Simulation summary

ordered Hg0.25Zn0.75S0.75Te0.25 (space group #160) / Stillinger-Weber (force field) / elastic stiffness coefficient c44 20.97 GPa / Poisson's ratio (Hill) 0.383 / aggregate compressional wave velocity VP 4.778 km/s / speed of sound (shear waves, polycrystal) 2.081 km/s / Debye characteristic temperature from elastic data 246.1 K
La2Fe17 (space group #166) / MACE-MPA-0 (machine-learned potential) / elastic stiffness coefficient c44 52.03 GPa / Poisson's ratio (Hill) 0.309 / aggregate compressional wave velocity VP 4.942 km/s / speed of sound (shear waves, polycrystal) 2.598 km/s / Debye characteristic temperature from elastic data 356.6 K